Computed values

1. NbVMo6 [P4/mmm], Re substituting for Mo (site 2 of 3), 1 in 24: r2SCAN density of states within about 0.4 eV of the Fermi level 0.498 states/eV per atom
2. Ca2Pd3AgAs4 [P-4m2], neutral As-on-Ag antisite, 40-atom cell: r2SCAN+D3(BJ)-ATM+SOC density of states within about 0.4 eV of the Fermi level 0.347 states/eV per atom
3. Ag₂AuCu [No. 123]: HSE06 density of states within about 0.4 eV of the Fermi level 0.233 states/eV per atom
4. Ge₄SiSn₅ [No. 8]: r2SCAN+SOC density of states within about 0.4 eV of the Fermi level 0.059 states/eV per atom